DFT results

PET-OMat-S (machine-learned potential) predicts that Br2Cl4CsMnNa (I-4m2) has a ΔEf of -1.42 eV per atom. DFT (LDA) predicts that ZrTi6C2N5 (Cm) (remark: doubtful: it includes the strain energy of another functional's geometry) has a ΔEf of -2.00 eV per atom. PET-OMat-S (machine-learned potential) predicts that ordered Mg0.5Hg0.5MnS0.5Te1.5 (Pm) (remark: not the ground state) has a ΔEf of -0.36 eV per atom. hybrid DFT (HSE06) gives ZnMg2S3 (P3m1) a ΔEf of -1.33 eV per atom.